Computed values

the gas-phase dissociative ionization e⁻ + CoCp(chd) → Co(chd)⁺ + Cp + 2 e⁻ (chd: 1,3-cyclohexadiene) was studied in B2GP-PLYP-D3(BJ)//ωB97X-D3(BJ) (remark: not checked against measurements), where its E_th (thermochemical, 0 K) equals 11.08 eV. A Si atom (bonded to 3 O at 1.58 to 1.71 Å and 1 N at 1.82 Å; 2.7 Å from the defect's centre; 0.9 Å into the amorphous SiO2 from the interface) at an O vacancy (charge +2; 1.4 Å into the amorphous SiO2 from the interface) in a stack of (1-100) GaN capped with SiO2 was studied in HSE06 ΔSCF (remark: atoms' shifts narrowly missed their lab check; one small model of the interface; the frozen core made Si's shifts 12% too large in test molecules), where its Si 2p core-level shift relative to the same atom in the defect-free structure equals 1.28 eV.